Simulation summary

rutile-type osmium(IV) oxide (001), 6.4 Å thick layer
functional: DFT (LDA)
density of states within about 0.2 eV of the Fermi level: 0.501 states/eV per atom

Mg3Li2Au in P-3m1, (10-10) surface, 8.0 Å film
functional: DFT-PBEsol
density of states within about 0.2 eV of the Fermi level: 0.419 states/eV per atom

rhombohedral dimolybdenum nitride in R-3m
functional: DFT-PBE
density of states within about 0.2 eV of the Fermi level: 0.586 states/eV per atom
mean Fermi velocity: 3.975 10⁵ m/s

Ba in Fm-3m, (111) surface, 10.7 Å film
functional: DFT-r2SCAN
remark: doubtful
density of states within about 0.2 eV of the Fermi level: 1.956 states/eV per atom

β-Sn-type indium monoantimonide (100), 5.8 Å thick layer
functional: DFT-PBEsol
density of states within about 0.2 eV of the Fermi level: 0.379 states/eV per atom

3R-niobium(IV) selenide in R3m, 2D slab, 1-layer-thick film
functional: DFT-PBEsol
density of states within about 0.2 eV of the Fermi level: 0.855 states/eV per atom

trigonal NiCo2Ge2 (11-20) in P3m1, 5.7 Å thick layer
functional: PW91
density of states within about 0.2 eV of the Fermi level: 1.080 states/eV per atom

cubic CoMn (110) in Pm-3m, 9.9 Å thick layer
functional: DFT-PBE
density of states within about 0.2 eV of the Fermi level: 1.117 states/eV per atom
spin polarisation near the Fermi level: 38.71 %
largest spin moment on one atom: 3.116 μB

γ-TiCu in P4/nmm
functional: SCAN
density of states within about 0.2 eV of the Fermi level: 0.584 states/eV per atom
mean Fermi velocity: 3.860 10⁵ m/s

LaGaAl, (100) surface slab, film thickness ~13 Å, plane indexed on the ordered lattice, Zn replacing the outermost Al atoms
functional: vdW-DF-C09
density of states within about 0.2 eV of the Fermi level: 0.911 states/eV per atom

In6Al, (100) surface slab, around 12 angstroms thick, outermost indium swapped out for cadmium
functional: DFT-PBE
remark: doubtful
density of states within about 0.2 eV of the Fermi level: 0.423 states/eV per atom

orthorhombic FeNiB2 in Pmc21
functional: DFT-PBEsol
remark: doubtful
density of states within about 0.2 eV of the Fermi level: 0.236 states/eV per atom

trigonal Pt2NiCuAl5 in P3m1
functional: DFT (LDA)
density of states within about 0.2 eV of the Fermi level: 0.499 states/eV per atom

tetragonal AlCu (110) in P4/mmm, 11.8 Å thick layer
functional: DFT-PBEsol
density of states within about 0.2 eV of the Fermi level: 0.340 states/eV per atom

TiHfCN in R3m, (11-20) surface, 6.3 Å film
functional: DFT-PBE
remark: doubtful
density of states within about 0.2 eV of the Fermi level: 0.431 states/eV per atom

monoclinic WReS2Te2 in Pm, 2D slab, 2 layers thick
functional: r²SCAN+rVV10
density of states within about 0.2 eV of the Fermi level: 0.407 states/eV per atom